First-principles data

| formula | symmetry | method | d_min(Rb–first shell) [Å] | longest Rb–X distance (X = first-shell neighbor) [Å] |
|---|---|---|---|---|
| Ir2Cd2RbKCl12 | C2 | r2SCAN | 3.216 | 3.230 |
| GaInRb2As2O | Cm | HSE06 | 3.089 | 3.124 |